Simulation summary

1. CH2CCHC adsorbed on Co/Si-terminated CoSi2(110): RPBE//rev-vdW-DF2 (remark: the same calculation in rev-vdW-DF2 missed its lab check) formation energy (reference species: CH₄(g), H₂(g)) 6.01 eV
2. Mo(C6H6)(CO) adsorbed on Mo(110): rev-vdW-DF2 (remark: this method missed its lab check; close to its periodic image, so may depend on the cell's size) ΔE_f [Mo(s), CH₄(g), H₂O(g), H₂(g) reference] 5.10 eV
3. BO on Al-terminated RuAl(100): RPBE//rev-vdW-DF2 (remark: the same calculation in rev-vdW-DF2 missed its lab check) formation energy w.r.t. BH₃(g) + H₂O(g) + H₂(g) -1.45 eV
4. CH₃CH₂CH₂CH₂ on Ir(111): RPBE//rev-vdW-DF2 (remark: the same calculation in rev-vdW-DF2 missed its lab check) formation energy (reference species: CH₄(g), H₂(g)) 3.31 eV
5. RhCl(CO) on Rh(211): optB88-vdW//rev-vdW-DF2 (remark: the same calculation in rev-vdW-DF2 missed its lab check) ΔE_form, energy zero set by solid Rh and CH₄, H₂O, HCl and H₂ gases -0.52 eV
6. SiI2N(CH3)2 adsorbed on Si-terminated tetragonal WSi2(112): RPBE//rev-vdW-DF2 (remark: the same calculation in rev-vdW-DF2 missed its lab check) E_f vs. CH₄(g), NH₃(g), SiH₄(g), HI(g) and H₂(g) 0.30 eV
7. interstitial O near the a-HfO₂/a-InGaZnO₄ interface, 1.8 Å into the amorphous HfO2 from interface 1, bonded to 3 Hf at charge +2, bonded to 1 Ga + 2 Hf + 1 In at charge -2, Fermi level at the VBM of amorphous InGaZnO4, against O2 molecules: HISS (remark: one site in one model; its depth differs with its charge; not checked against measurements) ΔH_f (q = -2) 5.70 eV
8. Ti(CH3)(NH2)Cp2 adsorbed on N/Ti-terminated TiN(100): optB88-vdW//rev-vdW-DF2 (remark: the same calculation in rev-vdW-DF2 missed its lab check) ΔE_f [Ti(s), CH₄(g), NH₃(g), H₂(g) reference] 8.78 eV
9. SiH3SiHSiH3 adsorbed on Ni/Si-terminated NiSi(111) precovered with 1.9 (Cp) per nm², 1.54 nm² cell: r2SCAN+rVV10//rev-vdW-DF2 (remark: the same calculation in rev-vdW-DF2 missed its lab check on clean surfaces) formation energy (reference species: SiH₄(g), H₂(g)) -1.26 eV
10. SiClF adsorbed on C49 TiSi₂(021) with Si termination (a < c < b setting): r2SCAN+rVV10//rev-vdW-DF2 (remark: the same calculation in rev-vdW-DF2 missed its lab check) formation energy (gas-phase reference states: HF, SiH₄, HCl, H₂) -2.88 eV
11. interstitial N₂ molecule in a-InGaZnO of composition In:Ga:Zn = 2:3:1, relative to N₂ gas with E_F at the conduction band minimum, for a void-adjacent site whose q = 0 configuration is N₂ bound end-on to Zn at 2.23 Å, distal N not metal-bound: r2SCAN (remark: a learned potential made the glass; not checked against measurements; without dispersion; one site in one model) charged-state formation energy (q = 0) 1.92 eV
12. H interstitial near the interfaces of a Hf₀.₅Zr₀.₅O₂/SiO₂/Si(001) gate stack, 2.0 Å into the amorphous Hf0.5Zr0.5O2 from interface 3, the second interface of SiO2 with Hf0.5Zr0.5O2, bonded to 1 O at charge +1, bonded to 1 Hf + 1 Zr at charge -1, Fermi level at the VBM of Si, against H2 molecules: r2SCAN (remark: one site in one model; not checked against measurements) ΔH_f (q = +1) 0.25 eV